Simulation summary

DFT-LDA gives a B2 ZnTi(110) slab (10.9 Å slab) a calculated band gap of 0.00 eV.